Computed values

Compound & Symmetry & System & Functional & Density of states within about 0.2 eV of the Fermi level [states/eV per atom] & Energy relative to the unstrained cell [meV/atom] & Mean in-plane stress, positive in tension [GPa] \\
\hline
Pd$_3$YGe & P4mm & +2% (001) biaxial strain & r2SCAN & 0.537 & 4.883 & 2.100 \\